Computed values

At the vdW-DF2 level, Rb2Te5(001) (space group C2/m, #12) (10.2 Å slab) (remark: doubtful: it includes the strain energy of another functional's geometry) shows a γ_surf of 0.20 J/m2. At the DFT-PBEsol level, Nb2VMo(110) (space group Fm-3m, #225) (11.2 Å slab) shows a γ_surf of 2.61 J/m2.